Simulation summary

HSE12 run on orthorhombic Al3GaAsSb3 (No. 25) (remark: doubtful: it includes the strain energy of another functional's geometry) finished: energy of mixing ΔE_mix (reference states: Ga4AsSb3 and Al4AsSb3, both in space group Pmm2) = 9.835 meV atom⁻¹